thulium aluminum garnet (Tm3Al5O12): theory against experiment

Density
- expt.: 6.476 g/cm³ (garnet)
- calculated, HSE06+D3: 6.73 g/cm³
- calculated, r2SCAN: 6.58 g/cm³